Simulation summary

HSE06//r²SCAN+rVV10 run on HF-loaded (6.1 per nm²) GaN(101̄0) with one NH₂ bound to each top Ga and one H bound to each top N, 0.99 nm² cell finished: valence band maximum of the slab's upper half relative to vacuum = -6.28 eV, lowest empty level of the top half of the slab, measured from vacuum = -2.43 eV
r²SCAN+rVV10 run on initially bare rutile SnO2(110), after replacing 4.7 O per nm² by 2 F each, 1.29 nm² cell (remark: sensitive to the slab's thickness) finished: valence band maximum of the slab's upper half relative to vacuum = -9.83 eV, lowest empty level of the top half of the slab, measured from vacuum = -7.22 eV
r²SCAN+rVV10 run on (111)-oriented bixbyite Y₂O₃ hydroxylated to 3.1 bridging OH per nm² and then covered with 4.1 adsorbed HCl per nm², 1.94 nm² cell (remark: a rebuilt layer, which a real surface needn't reach) finished: valence band maximum of the slab's upper half relative to vacuum = -6.13 eV, lowest empty level of the top half of the slab, measured from vacuum = -1.90 eV
r²SCAN+rVV10 run on reconstructed alpha-cristobalite SiO₂(101) slab with NH₂, 1.2 HF per nm² adsorbed, 1.63 nm² cell (remark: the surface is metastable, as it has a lower form) finished: valence band maximum of the slab's upper half relative to vacuum = -5.90 eV, lowest empty level of the top half of the slab, measured from vacuum = -0.59 eV
r²SCAN+rVV10 run on Ge(100)-(2×1) + 1 Cl per dimer atom + 6.3 O/nm², 1.28 nm² cell (remark: a rebuilt layer, which a real surface needn't reach; this method missed its lab check on level shifts) finished: valence band maximum of the slab's upper half relative to vacuum = -6.41 eV, lowest empty level of the top half of the slab, measured from vacuum = -4.96 eV
HSE06//r²SCAN+rVV10 run on β-Si₃N₄(101̄0) with 4.5 NH₂ and 4.5 NH per nm², after adsorbing 6.0 HF per nm², 1.32 nm² cell finished: valence band maximum of the slab's upper half relative to vacuum = -5.16 eV, lowest empty level of the top half of the slab, measured from vacuum = -0.62 eV
HSE06//r²SCAN+rVV10 run on initially bare anatase TiO2(001), after adsorbing 1.6 HCl per nm², 1.28 nm² cell (remark: a rebuilt layer, which a real surface needn't reach; the starting surface has a lower form) finished: valence band maximum of the slab's upper half relative to vacuum = -8.74 eV, lowest empty level of the top half of the slab, measured from vacuum = -5.03 eV
HSE06//r²SCAN+rVV10 run on a rearranged form of hydroxylated tetragonal SrTiO3(001), SrO-ended, with OH that bridge two Sr and lattice OH, after adsorbing 3.3 HCl per nm², 1.21 nm² cell (remark: a rebuilt layer, which a real surface needn't reach) finished: valence band maximum of the slab's upper half relative to vacuum = -7.06 eV, lowest empty level of the top half of the slab, measured from vacuum = -3.33 eV
r²SCAN+rVV10 run on Cl/In₀.₅Ga₀.₅As(110) with 1.4 Cl atoms nm⁻² adsorbed on the originally clean surface, 1.46 nm² cell (remark: a rebuilt layer, which a real surface needn't reach; the alloy is an ordered stand-in; this method missed its lab check on level shifts) finished: valence band maximum of the slab's upper half relative to vacuum = -5.48 eV, lowest empty level of the top half of the slab, measured from vacuum = -4.32 eV
r²SCAN+rVV10 run on hydroxylated monoclinic ZrO₂(001), with 7.5 bridging OH per nm², after replacing 5.6 OH per nm² by Br, 1.07 nm² cell finished: valence band maximum of the slab's upper half relative to vacuum = -7.21 eV, lowest empty level of the top half of the slab, measured from vacuum = -4.30 eV
HSE06//r²SCAN+rVV10 run on silicon (111) surface, initially bare with a (2×2) adatom and rest-atom structure, with 15.6 × 10¹⁴ Cl atoms/cm² adsorbed, 1.53 nm² cell (remark: a rebuilt layer, which a real surface needn't reach; r2SCAN+rVV10 missed its lab check on level shifts) finished: valence band maximum of the slab's upper half relative to vacuum = -6.59 eV, lowest empty level of the top half of the slab, measured from vacuum = -4.76 eV
HSE06//r²SCAN+rVV10 run on HF-adsorbed rutile GeO₂(110) (surface density 8.4 HF nm⁻², no preadsorbed species), 1.07 nm² cell (remark: sensitive to the slab's thickness) finished: valence band maximum of the slab's upper half relative to vacuum = -9.48 eV, lowest empty level of the top half of the slab, measured from vacuum = -4.70 eV
r²SCAN+rVV10 run on initially bare α-Al2O3(1-102), after replacing 4.1 O per nm² by S, 1.22 nm² cell finished: valence band maximum of the slab's upper half relative to vacuum = -6.85 eV, lowest empty level of the top half of the slab, measured from vacuum = -2.80 eV
HSE06//r²SCAN+rVV10 run on initially bare diamond(100), with symmetric dimers (2×1), after adsorbing 1.0 HCl per nm², 1.01 nm² cell (remark: r2SCAN+rVV10 missed its lab check on level shifts; r2SCAN+rVV10's magnetism here may be an artefact) finished: valence band maximum of the slab's upper half relative to vacuum = -6.29 eV, lowest empty level of the top half of the slab, measured from vacuum = -3.70 eV
HSE06//r²SCAN+rVV10 run on initially bare 4H-SiC(112̄0) after adsorption of 3.7 I per nm², 1.07 nm² cell (remark: r2SCAN+rVV10 missed its lab check on level shifts) finished: valence band maximum of the slab's upper half relative to vacuum = -5.65 eV, lowest empty level of the top half of the slab, measured from vacuum = -4.14 eV
r²SCAN+rVV10 run on α-MoO₃(010) following HBr adsorption on the bare surface to θ = 10.8 nm⁻², 1.29 nm² cell (remark: a rebuilt layer, which a real surface needn't reach; the slab may be too thin) finished: valence band maximum of the slab's upper half relative to vacuum = -7.22 eV, lowest empty level of the top half of the slab, measured from vacuum = -6.26 eV
r²SCAN+rVV10 run on initially bare (100) surface of MgO after O→S exchange of 0.7 per nm², 1.41 nm² cell finished: valence band maximum of the slab's upper half relative to vacuum = -5.48 eV, lowest empty level of the top half of the slab, measured from vacuum = -1.24 eV
r²SCAN+rVV10 run on reconstructed fluorinated h-La₂O₃(0001) with F, after substitution of 0.8 O nm⁻² by 2 F apiece, 1.20 nm² cell finished: valence band maximum of the slab's upper half relative to vacuum = -6.33 eV, lowest empty level of the top half of the slab, measured from vacuum = -1.09 eV
r²SCAN+rVV10 run on initially bare monoclinic HfO2(-111), after adsorbing 5.3 HF per nm², 1.31 nm² cell (remark: a rebuilt layer, which a real surface needn't reach) finished: valence band maximum of the slab's upper half relative to vacuum = -7.34 eV, lowest empty level of the top half of the slab, measured from vacuum = -2.54 eV